Computed values

Hf3VCN3 [I4mm], +1% biaxial strain in the (001) plane / GGA-PBE (remark: doubtful) / density of states within about 0.2 eV of the Fermi level 0.466 states/eV per atom / energy relative to the unstrained cell 4.161 meV/atom / mean in-plane stress, positive in tension 5.773 GPa